First-principles data

Within PW91, SnGe (space group F-43m) (at 6 GPa) (remark: doubtful: it includes the strain energy of another functional's geometry) is found to have an enthalpy relative to the Pmma structure of -29.90 meV/atom.